First-principles data

We ran HSE06@PBE on Sn3Ge3Si6N16 (No. 1) and found that its computed bandgap energy is 4.04 eV.
When LT-TiPtGe is calculated with PBEsol, the polycrystalline Poisson's ratio ν (Hill average) is 0.330, the longitudinal sound velocity v_l (polycrystalline) is 5.013 km/s, the speed of sound (shear waves, polycrystal) is 2.526 km/s and the Debye temperature Θ_D from the average sound velocity is 326.4 K.
When Hf2Zr2Ti3N7 (R3m) is calculated with PET-OMAD-S (machine-learned potential), the formation energy from the elements is -1.93 eV/atom.
We ran PBE on Sr2ZrVO6 (No. 123) and found that its a-axis lattice constant is 5.670 Å, its lattice parameter c is 4.056 Å, its calculated density is 5.265 g/cm³, its average nearest-neighbor distance ⟨d_NN⟩ is 2.138 Å, its shortest bond length from Sr to its first coordination sphere is 2.835 Å and its maximum first-shell Sr–neighbour separation r_max is 2.853 Å.